First-principles data

## TiCu4 (Pnma), (100) surface, 6.7 Å film
HSE06 results
remark: doubtful: it includes the strain energy of another functional's geometry
γ_surf: 1.81 J m-2

## orthorhombic Cd2HgTe3 (Pmn21), (1 0 0)-oriented surface, film 4.6 angstroms in thickness
optB88-vdW results
remark: doubtful: it includes the strain energy of another functional's geometry
γ_surf: 0.26 J m-2

## La6NiSn2 (Fm-3m), (111) surface, 5.9 Å film
PET-OMat-S (machine-learned potential) results
γ_surf: 0.45 J m-2

## orthorhombic GdSi (Pnma), (0 1 0)-oriented surface, film 7.7 angstroms in thickness
HISS results
remark: doubtful: it includes the strain energy of another functional's geometry
γ_surf: 1.09 J m-2

## monoclinic Bi3SeS3 (P21/m), (0 1 0)-oriented surface, film 7.7 angstroms in thickness
HSE06 results
remark: doubtful: it includes the strain energy of another functional's geometry
γ_surf: 0.11 J m-2

## TaCo5 (Cmmm), (100) surface, 7.1 Å film
PET-OMat-S (machine-learned potential) results
γ_surf: 2.66 J m-2

## BaGaSnSb3 (P21/m), (010) surface, 9.0 Å film
PBEsol results
γ_surf: 0.42 J m-2

## Y3Sc2 (C2/c), (001) surface, 8.3 Å film
N12 results
remark: doubtful: it includes the strain energy of another functional's geometry
γ_surf: 1.42 J m-2

## monoclinic SrSnS2 (Cm), (0 1 0)-oriented surface, film 8.8 angstroms in thickness
r2SCAN results
γ_surf: 0.30 J m-2

## orthorhombic Sr2Pd (Pnma), (0 0 1)-oriented surface, film 4.8 angstroms in thickness
PBEsol results
γ_surf: 0.31 J m-2

## B3N2P (I-4m2), (100) surface, 8.3 Å film
HISS results
remark: doubtful: it includes the strain energy of another functional's geometry
γ_surf: 1.21 J m-2

## hexagonal ScSe (P63/mmc), (11-20)-oriented surface, film 7.5 angstroms in thickness
PBEsol results
γ_surf: 1.02 J m-2

## hexagonal EuAuAs (P63/mmc), (11-20)-oriented surface, film 8.8 angstroms in thickness
PBEsol results
γ_surf: 0.97 J m-2

## rhombohedral RuCo2Ni (R3m), (11-20)-oriented surface, film 5.1 angstroms in thickness
r2SCAN results
remark: doubtful
γ_surf: 2.47 J m-2

## monoclinic ScAg8Zn2 (C2/m), (1 1 0)-oriented surface, film 4.0 angstroms in thickness
optPBE-vdW results
remark: doubtful: it includes the strain energy of another functional's geometry
γ_surf: 1.06 J m-2

## SrRh2Ga2 (Fddd), (010) surface, 5.2 Å film
PET-OMat-S (machine-learned potential) results
γ_surf: 1.09 J m-2

## Pt3Zn2 (R-3m), (0001) surface, 10.6 Å film
HSE06 results
remark: doubtful: it includes the strain energy of another functional's geometry
γ_surf: 1.08 J m-2

## hexagonal Mg3Y3PtSi2 (P-62m), (10-10)-oriented surface, film 18.6 angstroms in thickness
SCAN+rVV10 results
remark: doubtful: it includes the strain energy of another functional's geometry
γ_surf: 1.50 J m-2

## cubic PdIn2 (Fm-3m), (1 1 1)-oriented surface, film 18.3 angstroms in thickness
TM results
remark: doubtful: it includes the strain energy of another functional's geometry
γ_surf: 0.99 J m-2

## tetragonal Zn7Al (I4/mmm), (1 0 0)-oriented surface, film 5.8 angstroms in thickness
PBEsol results
γ_surf: 1.07 J m-2

## orthorhombic ZnTe (Pmmn), (0 1 0)-oriented surface, film 19.8 angstroms in thickness
PET-OMAD-S (machine-learned potential) results
γ_surf: 0.16 J m-2
measured: ZnTe (F-43m): surface energy = 0.56 J/m² ((110) face, fracture energy, fracture experiments)

## rhombohedral Ti3VCN3 (R3m), (11-20)-oriented surface, film 5.9 angstroms in thickness
HSE06 results
remark: doubtful: it includes the strain energy of another functional's geometry
γ_surf: 3.00 J m-2

## tetragonal W8Cr (I4/mmm), (1 1 0)-oriented surface, film 13.2 angstroms in thickness
optB86b-vdW results
remark: doubtful: it includes the strain energy of another functional's geometry
γ_surf: 3.59 J m-2

## Ca2AgGaN (P21/m), (001) surface, 14.7 Å film
r2SCAN results
γ_surf: 0.61 J m-2

## rhombohedral BaMg2Au (R3m), (11-20)-oriented surface, film 7.2 angstroms in thickness
PBEsol results
γ_surf: 0.63 J m-2

## tetragonal RaPo3 (P4/mbm), (1 0 0)-oriented surface, film 16.5 angstroms in thickness
PET-MAD-S 1.6 (machine-learned potential) results
γ_surf: 0.22 J m-2

## SrNi2Ga2 (I4/mmm), (100) surface, 12.4 Å film
HSE06 results
remark: doubtful: it includes the strain energy of another functional's geometry
γ_surf: 0.97 J m-2

## rhombohedral Li4SrAs2 (R-3m), (11-20)-oriented surface, film 10.9 angstroms in thickness
r2SCAN results
γ_surf: 0.85 J m-2

## tetragonal AgCu2Al (P4mm), (1 1 0)-oriented surface, film 6.5 angstroms in thickness
HSE06 results
remark: doubtful: it includes the strain energy of another functional's geometry
γ_surf: 1.13 J m-2

## rhombohedral ScHfP2 (R-3m), (10-10)-oriented surface, film 4.2 angstroms in thickness
PBEsol results
γ_surf: 1.58 J m-2

## tetragonal MoSn5 (I4/mcm), (1 0 0)-oriented surface, film 7.1 angstroms in thickness
HSE06 results
remark: doubtful: it includes the strain energy of another functional's geometry
γ_surf: 0.78 J m-2

## rhombohedral La2FePdO6 (R-3), (11-20)-oriented surface, film 5.6 angstroms in thickness
r²SCAN+rVV10 results
remark: not the ground state; doubtful: it includes the strain energy of another functional's geometry
γ_surf: 0.99 J m-2